Calculated properties

symmetric tilt grain boundary in hcp Ru with tilt axis [1-100] and grain boundary plane (1 1 -2 11) | r2SCAN + Landauer transport (remark: this method missed its lab check; may not be converged) | area-specific resistance 0.698 fΩ m² | electron reflection coefficient R (mean) 54.7 % | specific Landauer conductance (per unit area) 0.7839 ×10¹⁵ S/m²
Σ19 (116)[1-10] symmetric tilt grain boundary in bcc Mo | LAK + Landauer transport (remark: the same calculation in r2SCAN missed its lab check) | area-specific resistance 0.902 fΩ m² | electron reflection coefficient R (mean) 51.8 % | specific Landauer conductance (per unit area) 0.5750 ×10¹⁵ S/m²
asymmetric 44.4° grain boundary (1 -11 5)/(-1 -1 1) (Σ21) in bcc W | PBEsol with spin–orbit coupling + Landauer transport (remark: the same calculation in r2SCAN missed its lab check; a form of nearly equal energy has another resistance) | area-specific resistance 1.41 fΩ m² | mean electron reflection probability for incidence from the (1 -11 5) grain 52.9 % | mean electron reflection probability for incidence from the (-1 -1 1) grain 52.7 % | specific Landauer conductance (per unit area) 0.3739 ×10¹⁵ S/m²
Σ65 (970)[001] symmetric tilt grain boundary in bcc Ta | r2SCAN + Landauer transport (remark: this method missed its lab check) | area-specific resistance 0.503 fΩ m² | electron reflection coefficient R (mean) 46.5 % | specific Landauer conductance (per unit area) 0.9231 ×10¹⁵ S/m²
contact between (111)-oriented fcc Cu and (0001)-oriented hcp Ru, listed from the bottom up, coherent, strained by up to 3.5%, close-packed rows parallel | LAK + Landauer transport (remark: the same calculation in r2SCAN missed its lab check; an idealized interface) | area-specific resistance 1.12 fΩ m² | mean reflection coefficient for electrons arriving from the bottom Cu layer 51.3 % | mean electron reflectivity seen from the upper Ru 69.1 % | specific Landauer conductance (per unit area) 0.5395 ×10¹⁵ S/m²
Σ19 (116)[1-10] symmetric tilt grain boundary in fcc Ir | PBEsol with spin–orbit coupling + Landauer transport (remark: the same calculation in r2SCAN missed its lab check; may include another fault beside the boundary; may depend on the cell's size) | area-specific resistance 0.685 fΩ m² | electron reflection coefficient R (mean) 57.1 % | specific Landauer conductance (per unit area) 0.8335 ×10¹⁵ S/m²
asymmetric 35.4° grain boundary (1 -4 1)/(-11 -4 5) (Σ27) in fcc Cu | LAK + Landauer transport (remark: the same calculation in r2SCAN missed its lab check) | area-specific resistance 0.171 fΩ m² | electron reflection coefficient R (mean) 16.2 % | specific Landauer conductance (per unit area) 0.9458 ×10¹⁵ S/m²
the Σ61 (954)[-111] symmetric tilt grain boundary in fcc Al | PBEsol + Landauer transport (remark: the same calculation in r2SCAN missed its lab check) | area-specific resistance 0.305 fΩ m² | electron reflection coefficient R (mean) 31.2 % | specific Landauer conductance (per unit area) 1.026 ×10¹⁵ S/m²
asymmetric 64° (7 -5 10)/(3 -1 22) GB in C11b-WSi<sub>2</sub> | PBEsol with spin–orbit coupling + Landauer transport (remark: the same calculation in r2SCAN missed its lab check on pure metals' clean boundaries; a lower structure may exist; sensitive to the cell, as the crystal has few channels) | area-specific resistance 13.5 fΩ m² | mean electron reflection probability for incidence from the (7 -5 10) grain 66.8 % | mean electron reflection probability for incidence from the (3 -1 22) grain 68.9 % | specific Landauer conductance (per unit area) 0.05012 ×10¹⁵ S/m²
Σ3 (7 7 -11)/(-5 -5 13)[1-10] asymmetric tilt grain boundary in fcc Rh | r2SCAN + Landauer transport (remark: this method missed its lab check) | area-specific resistance 0.420 fΩ m² | mean electron reflection probability for incidence from the (7 7 -11) grain 48.3 % | mean electron reflection probability for incidence from the (-5 -5 13) grain 50.2 % | specific Landauer conductance (per unit area) 1.170 ×10¹⁵ S/m²
(-1 3 -1)/(-2 0 1) asymmetric boundary (θ = 67°) in the C54 phase of TiSi<sub>2</sub>, with c the longest axis and a the shortest | PBEsol + Landauer transport (remark: the same calculation in r2SCAN missed its lab check on pure metals' clean boundaries; a form of nearly equal energy has another resistance) | area-specific resistance 2.03 fΩ m² | mean electron reflection probability for incidence from the (-1 3 -1) grain 55.1 % | mean electron reflection probability for incidence from the (-2 0 1) grain 58.2 % | specific Landauer conductance (per unit area) 0.2788 ×10¹⁵ S/m²
face-centred cubic Rh(111) contact with a 4-atomic-layer rocksalt-structure HfN(001) interlayer, stack listed bottom to top, 5:3:5 surface unit cells, maximum strain 1.9%, twist between close-packed rows of successive crystals 14° then 14°, leads twinned | LAK + Landauer transport (remark: the same calculation in r2SCAN missed its lab check on sharp joins of pure metals; an idealized interface) | area-specific resistance 26.5 fΩ m² | electron reflection coefficient R (mean) 98.3 % | specific Landauer conductance (per unit area) 0.03709 ×10¹⁵ S/m²